Relaxed structures from a DFT study of an ordered monolayer of the aminosilane C10H12F5NSi (O-H* + R-SiMe2(NMe2) → O-SiMe2R* + HNMe2, R = pentafluorophenyl) on α-quartz SiO2(0001) with 9.7 geminal silanols per nm²

They can include metastable forms, forms that only their symmetry keeps from distorting, and reference structures, such as a clean host or a free molecule. Many lattices were held, and may come from another functional. Learned potentials proposed many of the starting structures, and made any amorphous part.

A slab (16 C, 10 F, 30 H, 60 O and 27 Si atoms), relaxed in rev-vdW-DF2 with the first 40 atoms held:
143
Lattice="6.4392 -11.153 0 8.2789 1.5933 0 0 0 36" pbc="T T F"
H 6.443 -10.45 1.009
O 6.738 -9.525 1
H 10.122 -7.263 1.009
O 10.417 -6.338 1
H 5.523 -5.67 1.009
O 5.818 -4.745 1
H 9.203 -2.483 1.009
O 9.497 -1.558 1
H 4.603 -0.89 1.009
O 4.898 0.035 1
H 8.474 -9.554 1.192
H 12.153 -6.367 1.192
H 7.554 -4.774 1.192
H 2.955 -3.181 1.192
H 6.634 0.006 1.192
O 9.381 -9.286 1.441
O 4.781 -7.693 1.441
O 8.461 -4.506 1.441
O 3.861 -2.913 1.441
O 7.541 0.274 1.441
Si 10.546 -10.185 2.098
Si 5.946 -8.591 2.098
Si 9.626 -5.405 2.098
Si 5.026 -3.812 2.098
Si 8.706 -0.625 2.098
O 11.517 -9.046 2.697
O 6.917 -7.453 2.697
O 10.597 -4.266 2.697
O 5.997 -2.673 2.697
O 1.398 -1.08 2.697
O 5.57 -9.615 3.291
O 9.25 -6.429 3.291
O 4.65 -4.835 3.291
O 8.33 -1.649 3.291
O 3.73 -0.056 3.291
Si 12.584 -8.82 3.89
Si 7.984 -7.227 3.89
Si 3.385 -5.634 3.89
Si 7.064 -2.447 3.89
Si 2.465 -0.854 3.89
O 8.483 -8.64 4.525
O 12.155 -5.476 4.473
O 7.55 -3.868 4.504
O 2.954 -2.29 4.469
O 6.615 0.903 4.499
O 11.878 -8.011 5.11
O 7.268 -6.392 5.097
O 11.003 -3.218 5.13
O 6.359 -1.615 5.115
O 1.795 -0.033 5.121
Si 8.176 -9.686 5.74
Si 11.828 -6.501 5.695
Si 7.237 -4.897 5.728
Si 2.674 -3.297 5.715
Si 6.322 -0.111 5.741
O 6.671 -9.498 6.336
O 10.341 -6.282 6.31
O 5.783 -4.641 6.413
O 9.474 -1.508 6.366
O 4.889 0.153 6.469
O 9.262 -9.468 6.941
O 4.649 -7.88 6.874
O 8.357 -4.674 6.89
O 3.798 -2.998 6.861
O 7.468 0.119 6.875
Si 5.978 -8.577 7.488
Si 9.679 -5.389 7.499
Si 8.787 -0.572 7.509
Si 10.576 -10.135 7.637
Si 5.093 -3.694 7.551
O 7.052 -7.454 7.95
O 10.763 -4.285 7.994
O 1.572 -1.055 8.016
O 6.172 -2.617 8.124
O 11.563 -8.987 8.246
O 5.59 -9.454 8.807
O 9.296 -6.308 8.79
O 8.392 -1.428 8.84
O 4.61 -4.538 8.852
O 3.729 0.098 8.922
Si 7.988 -7.168 9.26
Si 3.41 -5.541 9.294
Si 12.632 -8.708 9.446
Si 7.215 -2.418 9.368
Si 2.438 -0.791 9.382
O 4.272 -6.792 9.886
O 8.021 -3.738 9.898
O 8.554 -8.455 10.035
H 8.153 -9.36 10.148
H 7.582 -4.631 10.063
O 3.029 -2.089 10.144
O 6.922 1.122 10.075
H 6.126 -6.341 10.23
O 7.099 -6.156 10.228
H 12.18 -6.067 10.178
H 2.622 -2.986 10.227
H 9.756 -3.418 10.319
H 6.5 0.268 10.32
O 10.722 -3.188 10.396
H 0.546 -0.125 10.428
O 1.497 0.141 10.379
O 11.959 -7.782 10.625
O 6.444 -1.719 10.638
H 4.592 -4.067 11.733
H 9.728 -6.03 11.82
H 6.216 -4.814 11.923
H 10.502 -10.061 11.972
H 9.262 -8.826 12.222
Si 11.428 -7.762 12.229
Si 6.219 -2.301 12.208
F 5.475 -7.418 12.264
C 5.544 -4.031 12.287
H 11.248 -5.258 12.374
C 10.588 -6.127 12.505
H 4.089 -1.162 12.514
F 7.977 0.156 12.511
C 10.254 -9.162 12.551
C 5.051 -1.151 13.048
C 7.925 -2.165 13.059
C 8.553 -0.921 13.122
H 5.434 -0.127 13.074
C 5.69 -8.413 13.167
C 13.008 -7.822 13.32
H 5.321 -4.256 13.344
H 10.186 -6.106 13.53
H 10.209 -9.433 13.615
F 7.745 -7.329 13.714
C 8.581 -3.198 13.73
F 8.05 -4.449 13.755
C 1.462 -2.278 13.805
C 6.87 -8.341 13.9
F 1.995 -1.038 13.862
H 4.871 -1.467 14.087
C 13.302 -8.761 14.311
C 9.78 -3.015 14.418
C 2.082 -3.342 14.457
F 12.431 -9.762 14.607
C 7.137 -9.331 14.843
C 6.202 -10.34 15.056
F 10.376 -4.037 15.07
F 3.228 -3.151 15.141
F 8.285 -9.306 15.546
F 8.286 1.447 15.975

A slab (16 C, 10 F, 30 H, 60 O and 27 Si atoms), relaxed in rev-vdW-DF2 with the first 40 atoms held:
143
Lattice="6.4392 -11.153 0 8.2789 1.5933 0 0 0 36" pbc="T T F"
H 6.443 -10.45 1.009
O 6.738 -9.525 1
H 10.122 -7.263 1.009
O 10.417 -6.338 1
H 5.523 -5.67 1.009
O 5.818 -4.745 1
H 9.203 -2.483 1.009
O 9.497 -1.558 1
H 4.603 -0.89 1.009
O 4.898 0.035 1
H 8.474 -9.554 1.192
H 12.153 -6.367 1.192
H 7.554 -4.774 1.192
H 2.955 -3.181 1.192
H 6.634 0.006 1.192
O 9.381 -9.286 1.441
O 4.781 -7.693 1.441
O 8.461 -4.506 1.441
O 3.861 -2.913 1.441
O 7.541 0.274 1.441
Si 10.546 -10.185 2.098
Si 5.946 -8.591 2.098
Si 9.626 -5.405 2.098
Si 5.026 -3.812 2.098
Si 8.706 -0.625 2.098
O 11.517 -9.046 2.697
O 6.917 -7.453 2.697
O 10.597 -4.266 2.697
O 5.997 -2.673 2.697
O 1.398 -1.08 2.697
O 5.57 -9.615 3.291
O 9.25 -6.429 3.291
O 4.65 -4.835 3.291
O 8.33 -1.649 3.291
O 3.73 -0.056 3.291
Si 12.584 -8.82 3.89
Si 7.984 -7.227 3.89
Si 3.385 -5.634 3.89
Si 7.064 -2.447 3.89
Si 2.465 -0.854 3.89
O 8.471 -8.659 4.489
O 12.151 -5.46 4.506
O 7.539 -3.886 4.469
O 2.952 -2.284 4.488
O 6.644 0.916 4.515
O 11.873 -7.986 5.102
O 7.318 -6.403 5.128
O 10.961 -3.206 5.114
O 6.389 -1.63 5.119
O 1.77 -0.044 5.114
Si 8.155 -9.69 5.709
Si 11.846 -6.489 5.733
Si 7.265 -4.891 5.719
Si 2.652 -3.292 5.731
Si 6.328 -0.128 5.728
O 6.666 -9.49 6.328
O 4.822 0.067 6.315
O 10.393 -6.23 6.423
O 5.798 -4.7 6.399
O 9.491 -1.416 6.436
O 8.404 -4.582 6.846
O 9.256 -9.473 6.891
O 4.693 -7.864 6.891
O 3.79 -3.065 6.874
O 7.406 0.089 6.933
Si 10.584 -10.189 7.493
Si 6.001 -8.593 7.514
Si 9.695 -5.271 7.545
Si 5.101 -3.752 7.529
Si 8.738 -0.559 7.606
O 11.665 -9.086 7.987
O 7.107 -7.508 8.008
O 6.162 -2.634 8.028
O 10.766 -4.185 8.114
O 1.413 -0.974 8.205
O 5.597 -9.491 8.811
O 9.206 -6.108 8.848
O 3.757 0.061 8.792
O 4.688 -4.59 8.868
O 8.365 -1.504 8.883
Si 12.589 -8.777 9.302
Si 8.015 -7.113 9.301
Si 3.501 -5.579 9.382
Si 7.082 -2.39 9.363
Si 2.469 -0.716 9.423
O 4.306 -6.906 9.907
O 8.889 -8.324 9.967
H 8.548 -9.251 10.074
H 12.157 -6.205 10.081
O 7.675 -3.708 10.085
O 3.092 -2.057 10.102
O 6.748 1.122 10.111
H 10.69 -7.949 10.211
H 7.233 -4.585 10.198
H 6.385 0.2 10.221
O 11.669 -7.781 10.264
H 6.047 -6.574 10.272
H 2.627 -2.897 10.3
O 7.014 -6.351 10.371
O 6.209 -1.448 10.405
O 1.8 0.316 10.521
O 10.974 -3.306 10.641
H 5.282 -1.715 10.584
H 9.042 -5.632 11.636
H 6.512 -8.496 11.814
H 10.651 -6.415 11.837
H 13.787 -8.393 11.87
Si 7.87 -10.573 12.145
F 4.307 -0.361 12.126
C 9.985 -5.626 12.204
Si 10.687 -3.91 12.189
C 6.383 -9.477 12.297
F 4.269 -3.128 12.507
H 8.64 -2.551 12.477
H 8.727 -0.058 12.463
H 2.173 -1.61 12.945
C 4.179 0.734 12.926
C 9.393 -9.757 12.964
C 1.223 -1.059 12.973
C 4.077 -5.421 13.115
C 9.505 -2.815 13.105
C 4.745 -4.201 13.203
H 9.733 -5.853 13.252
H 6.186 -9.299 13.366
H 9.964 -1.897 13.483
F 6.44 0.4 13.616
C 11.725 -10.056 13.684
C 9.349 -8.651 13.814
F 8.225 -7.895 13.906
C 4.618 -6.45 13.883
F 12.336 -6.095 13.862
C 5.866 -3.988 13.997
H 9.128 -3.379 13.974
H 0.915 -0.934 14.023
F 6.448 -2.771 14.066
C 11.618 -8.971 14.551
C 10.42 -8.263 14.619
C 5.72 -6.283 14.72
C 6.358 -5.045 14.763
F 12.666 -8.617 15.318
F 6.15 -7.293 15.502
F 10.303 -7.211 15.457
F 7.433 -4.861 15.554
